{"formula": "Sn4GeSi3", "sg": "R3m", "case": "+2.25% shear strain between [1-100] and [0001]", "xc": "GFN1-xTB (tight binding)", "E(ε) − E(0) [meV atom⁻¹]": 0.662, "stress in shear [GPa]": 0.332}
{"formula": "zinc-blende GaSb", "sg": "F-43m", "case": "+6.75% shear strain between [110] and [001]", "xc": "MACE-MPA-0 (machine-learned potential)", "E(ε) − E(0) [meV atom⁻¹]": 15.13, "stress in shear [GPa]": 2.387}
{"formula": "ordered SrGaAlTe₀.₅S₃.₅", "sg": "Cm", "case": "under uniaxial strain of +1.2% in the [100] direction", "xc": "r2SCAN", "E(ε) − E(0) [meV atom⁻¹]": 0.534, "uniaxial normal stress (compression negative) [GPa]": 0.565}
{"formula": "ordered Sn₀.₅Ge₀.₅", "sg": "P6₃mc", "case": "+1% uniaxial deformation along [0001], cell otherwise fixed", "xc": "GFN1-xTB (tight binding)", "E(ε) − E(0) [meV atom⁻¹]": 1.055, "uniaxial normal stress (compression negative) [GPa]": 1.116}
{"formula": "Sn2SeS3", "sg": "R-3m", "case": "+2.4% biaxial strain in the (0001) plane", "xc": "MACE-MPA-0 (machine-learned potential)", "E(ε) − E(0) [meV atom⁻¹]": 7.092, "mean in-plane stress σ∥ (positive = tensile) [GPa]": 1.814}
{"formula": "CsCaP", "sg": "P4/nmm", "case": "-1% biaxial strain parallel to (001)", "xc": "BEEF-vdW", "E(ε) − E(0) [meV atom⁻¹]": 1.018, "mean in-plane stress σ∥ (positive = tensile) [GPa]": -0.439}
{"formula": "Ti₃Co", "sg": "Immm", "case": "+4.5% [100]/[001] shear strain", "xc": "MEAM (force field)", "remark": "doubtful: it relaxed to a cell whose proportions differ from the given one's by over 8%", "E(ε) − E(0) [meV atom⁻¹]": 6.868, "stress in shear [GPa]": 3.244}
{"formula": "CaAg₂GeS₄", "sg": "I222", "case": "under uniaxial strain of -0.75% in the [100] direction", "xc": "MS0", "E(ε) − E(0) [meV atom⁻¹]": 0.244, "uniaxial normal stress (compression negative) [GPa]": -0.523}
{"formula": "CdHg2ZnTe4", "sg": "P-4m2", "case": "+2% biaxial strain in the (110) plane", "xc": "Stillinger-Weber (force field)", "E(ε) − E(0) [meV atom⁻¹]": 4.345, "mean in-plane stress σ∥ (positive = tensile) [GPa]": 1.071}
{"formula": "SrAl₂O₄", "sg": "C2", "case": "(010)-plane biaxial strain: +1.5%, cell clamped out of plane", "xc": "PET-OMat-S (machine-learned potential)", "E(ε) − E(0) [meV atom⁻¹]": 3.743, "mean in-plane stress σ∥ (positive = tensile) [GPa]": 2.726}
{"formula": "AlRhF₆", "sg": "R3̄", "case": "+3% uniaxial deformation along [11̄00], cell otherwise fixed", "xc": "r2SCAN", "E(ε) − E(0) [meV atom⁻¹]": 3.205, "uniaxial normal stress (compression negative) [GPa]": 2.995}
{"formula": "YAlF₆", "sg": "Fm3̄m", "case": "-3% biaxial strain parallel to (001)", "xc": "LDA", "E(ε) − E(0) [meV atom⁻¹]": 27.15, "mean in-plane stress σ∥ (positive = tensile) [GPa]": -10.39}
{"formula": "SnCdTe₂", "sg": "P3m1", "case": "+3% biaxial strain parallel to (0001)", "xc": "r2SCAN+rVV10", "E(ε) − E(0) [meV atom⁻¹]": 10.96, "mean in-plane stress σ∥ (positive = tensile) [GPa]": 1.563}
{"formula": "B₃N₂P", "sg": "I4̄m2", "case": "-0.75% biaxial strain parallel to (110)", "xc": "PET-MAD-S 1.6 (machine-learned potential)", "E(ε) − E(0) [meV atom⁻¹]": 1.753, "mean in-plane stress σ∥ (positive = tensile) [GPa]": -4.922}
{"formula": "BaNiO₃", "sg": "P6₃mc", "case": "+3% uniaxial deformation along [112̄0], cell otherwise fixed", "xc": "PET-OMat-S (machine-learned potential)", "E(ε) − E(0) [meV atom⁻¹]": 5.469, "uniaxial normal stress (compression negative) [GPa]": 4.039}
{"formula": "ZrFe₄Au", "sg": "F4̄3m", "case": "(001)-plane biaxial strain: -1.5%, cell clamped out of plane", "xc": "MACE-MPA-0 (machine-learned potential)", "E(ε) − E(0) [meV atom⁻¹]": 8.137, "mean in-plane stress σ∥ (positive = tensile) [GPa]": -6.339}
{"formula": "Te", "sg": "P3₁21", "case": "under uniaxial strain of -1% in the [0001] direction", "xc": "PBEsol+D3", "remark": "doubtful: it relaxed to a cell whose proportions differ from the given one's by over 8%", "E(ε) − E(0) [meV atom⁻¹]": 0.604, "uniaxial normal stress (compression negative) [GPa]": -0.613}
{"formula": "ordered In₀.₅Al₀.₅N", "sg": "P3m1", "case": "under uniaxial strain of +0.8% in the [11̄00] direction", "xc": "r2SCAN", "E(ε) − E(0) [meV atom⁻¹]": 0.652, "uniaxial normal stress (compression negative) [GPa]": 1.784}
{"formula": "TiMoCu", "sg": "P4/nmm", "case": "-1.5% biaxial strain parallel to (100)", "xc": "PET-MAD-S 1.6 (machine-learned potential)", "E(ε) − E(0) [meV atom⁻¹]": 4.739, "mean in-plane stress σ∥ (positive = tensile) [GPa]": -3.498}
{"formula": "AuCl", "sg": "I41/amd", "case": "+3% biaxial strain in the (001) plane", "xc": "PBEsol", "E(ε) − E(0) [meV atom⁻¹]": 2.849, "mean in-plane stress σ∥ (positive = tensile) [GPa]": 0.680}
{"formula": "Bi₂O₂Se", "sg": "I4/mmm", "case": "+1.5% [001]/[110] shear strain", "xc": "r2SCAN", "E(ε) − E(0) [meV atom⁻¹]": 0.116, "stress in shear [GPa]": 0.143}
{"formula": "cassiterite (SnO₂)", "case": "+0.75% biaxial strain parallel to (100)", "xc": "PBEsol", "E(ε) − E(0) [meV atom⁻¹]": 1.017, "mean in-plane stress σ∥ (positive = tensile) [GPa]": 1.913}
{"formula": "InAlPAs", "sg": "R3m", "case": "-0.5% biaxial strain in the (0001) plane", "xc": "PET-MAD-S 1.6 (machine-learned potential)", "E(ε) − E(0) [meV atom⁻¹]": 0.514, "mean in-plane stress σ∥ (positive = tensile) [GPa]": -0.699}
{"formula": "Rb₂YScSe₄", "sg": "P2/m", "case": "under uniaxial strain of +1.2% in the [001] direction", "xc": "PET-OMAD-S (machine-learned potential)", "E(ε) − E(0) [meV atom⁻¹]": 0.761, "uniaxial normal stress (compression negative) [GPa]": 0.715}